DFT results

1. Rh3Zn2Sb (11-20) surface (#164), 4.3 Å film: r²SCAN surface energy γ 1.4 J m-2
2. Ba8Au2P (100) surface (#12), 13.2 Å film: MACE-MPA-0 (machine-learned potential) (remark: doubtful: the cells may differ in a second way, such as a distortion that only some of them made, so their differences needn't come from the stated change) surface energy γ 0.2 J m-2
3. Ta2AuAl (110) surface (#99), 8.0 Å film: MACE-MPA-0 (machine-learned potential) surface energy γ 1.8 J m-2
4. lithium metaplumbate (010) surface (#15), 13.9 Å film: PBEsol surface energy γ 1.4 J m-2